Computed values

With DFT (r2SCAN), we obtain for the (0001) I2 intrinsic stacking fault in aluminum nitride in No. 186 (3% compressive strain normal to the plane, including the work done against the constant normal stress) an expansion normal to the fault of 0.117 Å and a step in an electron's potential energy across the fault (going towards the cation face) of -0.811 eV.

With PBEsol ΔSCF on r2SCAN+rVV10 geometries, we obtain for an O atom (bonded to 2 H, and to Hf of the surface; donating an H bond to O) of intact adsorbed H2O on pristine monoclinic HfO2(-111) (0.76 nm⁻² coverage) (remark: not checked against measurements; at best metastable, as a reacted form is lower) a core-level O 1s binding-energy shift (relative to O bonded to 2 H in gaseous H2O) of -1.73 eV.

With hybrid DFT (HSE06), we obtain for silver on the zinc site in zinc oxide (charge 0, spin 1/2, about C3v symmetry, nucleus: Zn with 4 O at 1.94 to 1.98 Å, 3.3 Å from the atom with the most spin, mean of 6 alike) a quadrupole coupling eQVzz/h of ⁶⁷Zn of -5.51 MHz, a field-gradient asymmetry η of 0.55 and a net spin on the atom (in its Voronoi cell) of -0.001 electrons.

With r2SCAN+rVV10, we obtain for the reaction SiH3Me → SiH2Me* + H* (SiH3Me = methylsilane) on bare Si(100) in the p(2×2) buckled-dimer reconstruction (1.18 nm² periodic slab model) a length of the new Si-Si bond in the product of 2.34 Å and a length of the new H-Si bond in the product of 1.49 Å.